First-principles data

Formula & Space group & Theory & Result \\
\hline
Na2SO4 & Cmcm & r2SCAN meta-GGA & avg. Bader vol. (Na) 8.4 Å^3; avg. Bader vol. (S) 3.5 Å^3; avg. Bader vol. (O) 16.5 Å^3 \\
monoclinic K$_2$CeO$_3$ & C2/m & r2SCAN meta-GGA & avg. Bader vol. (K) 19.3 Å^3; avg. Bader vol. (Ce) 16.4 Å^3; avg. Bader vol. (O) 16.7 Å^3 \\
monoclinic C$_{15}$H$_{17}$NO$_2$S & P2$_1$ & r²SCAN+rVV10 & avg. Bader vol. (C) 10.6 Å^3; avg. Bader vol. (H) 6.4 Å^3; avg. Bader vol. (O) 18.2 Å^3; avg. Bader vol. (N) 14.2 Å^3; avg. Bader vol. (S) 5.5 Å^3 \\
monoclinic C$_{17}$H$_{17}$ClN$_2$O$_2$ & Pc & r²SCAN+rVV10 & avg. Bader vol. (C) 9.8 Å^3; avg. Bader vol. (H) 6.0 Å^3; avg. Bader vol. (O) 15.3 Å^3; avg. Bader vol. (N) 14.8 Å^3; avg. Bader vol. (Cl) 30.9 Å^3 \\
La2Si3O9 & C2/m & r2SCAN meta-GGA & avg. Bader vol. (La) 17.4 Å^3; avg. Bader vol. (Si) 2.7 Å^3; avg. Bader vol. (O) 12.7 Å^3 \\
NH4N5 & Pcca & r²SCAN+rVV10 & avg. Bader vol. (N) 13.3 Å^3; avg. Bader vol. (H) 2.5 Å^3 \\
monoclinic La$_3$Y$_2$Ir$_2$ & C2/m & r2SCAN meta-GGA & avg. Bader vol. (La) 28.3 Å^3; avg. Bader vol. (Y) 23.3 Å^3; avg. Bader vol. (Ir) 36.7 Å^3 \\
triclinic C$_3$H$_{14}$FGe$_2$InN$_2$O$_7$ & P-1 & r²SCAN+rVV10 & avg. Bader vol. (F) 16.5 Å^3 \\
monoclinic Ca$_5$Y & P2/m & r2SCAN meta-GGA & avg. Bader vol. (Ca) 29.6 Å^3; avg. Bader vol. (Y) 89.5 Å^3 \\
tetragonal Y$_2$PdCu & P4/mmm & r2SCAN meta-GGA & avg. Bader vol. (Y) 16.1 Å^3; avg. Bader vol. (Pd) 27.6 Å^3; avg. Bader vol. (Cu) 24.6 Å^3 \\
tetragonal Sr$_2$MgIr$_4$Ge$_3$ & P-4m2 & r2SCAN meta-GGA & avg. Bader vol. (Sr) 17.0 Å^3; avg. Bader vol. (Mg) 5.7 Å^3; avg. Bader vol. (Ir) 25.3 Å^3; avg. Bader vol. (Ge) 16.2 Å^3 \\
orthorhombic IrGa$_2$Al & Cmcm & r2SCAN meta-GGA & avg. Bader vol. (Ir) 26.5 Å^3; avg. Bader vol. (Ga) 14.6 Å^3; avg. Bader vol. (Al) 8.0 Å^3 \\
rhombohedral Na$_3$Ag$_3$ZnCl$_8$ & R-3m & r2SCAN meta-GGA & avg. Bader vol. (Na) 9.1 Å^3; avg. Bader vol. (Ag) 19.9 Å^3; avg. Bader vol. (Zn) 10.6 Å^3; avg. Bader vol. (Cl) 29.4 Å^3 \\
BaCuMnS3 & Cmcm & r2SCAN meta-GGA & avg. Bader vol. (Ba) 25.1 Å^3; avg. Bader vol. (Cu) 11.9 Å^3; avg. Bader vol. (Mn) 10.9 Å^3; avg. Bader vol. (S) 25.2 Å^3 \\
YNb2Fe9 & R-3m & r2SCAN meta-GGA & avg. Bader vol. (Y) 14.0 Å^3; avg. Bader vol. (Nb) 15.6 Å^3; avg. Bader vol. (Fe) 13.7 Å^3 \\
rhombohedral CaSc$_3$(BO$_3$)$_4$ & R32 & r2SCAN meta-GGA & avg. Bader vol. (Ca) 12.6 Å^3; avg. Bader vol. (Sc) 8.4 Å^3; avg. Bader vol. (B) 1.5 Å^3; avg. Bader vol. (O) 14.7 Å^3 \\
wurtzite-derived Mg$_2$SbN$_3$ & - & r2SCAN meta-GGA & avg. Bader vol. (Mg) 5.4 Å^3; avg. Bader vol. (Sb) 13.9 Å^3; avg. Bader vol. (N) 18.8 Å^3 \\
monoclinic Sr$_2$UO$_5$ & P2$_1$/c & r2SCAN meta-GGA & avg. Bader vol. (Sr) 17.4 Å^3; avg. Bader vol. (U) 14.4 Å^3; avg. Bader vol. (O) 16.2 Å^3 \\
monoclinic C$_2$H$_6$NaO$_3$PSe & P2$_1$/c & r²SCAN+rVV10 & avg. Bader vol. (Na) 8.8 Å^3; avg. Bader vol. (H) 6.3 Å^3; avg. Bader vol. (C) 10.3 Å^3; avg. Bader vol. (P) 5.1 Å^3; avg. Bader vol. (O) 17.3 Å^3; avg. Bader vol. (Se) 32.4 Å^3 \\
Sc2RhIrGa4 & Amm2 & r2SCAN meta-GGA & avg. Bader vol. (Sc) 11.3 Å^3; avg. Bader vol. (Rh) 21.4 Å^3; avg. Bader vol. (Ir) 24.2 Å^3; avg. Bader vol. (Ga) 16.2 Å^3 \\
Cs3Sn2Br7 & I4/mmm & r²SCAN+rVV10 & avg. Bader vol. (Cs) 42.1 Å^3; avg. Bader vol. (Sn) 21.8 Å^3; avg. Bader vol. (Br) 42.4 Å^3 \\
monoclinic TaNiP & P2$_1$/m & r2SCAN meta-GGA & avg. Bader vol. (Ta) 13.0 Å^3; avg. Bader vol. (Ni) 10.5 Å^3; avg. Bader vol. (P) 14.8 Å^3 \\
orthorhombic CsNa$_2$Sb & Pmmn & r²SCAN+rVV10 & avg. Bader vol. (Cs) 48.5 Å^3; avg. Bader vol. (Na) 12.9 Å^3; avg. Bader vol. (Sb) 77.8 Å^3 \\
monoclinic Y$_3$Pd$_2$Ga$_4$ & C2/m & r2SCAN meta-GGA & avg. Bader vol. (Y) 16.9 Å^3; avg. Bader vol. (Pd) 24.4 Å^3; avg. Bader vol. (Ga) 21.0 Å^3 \\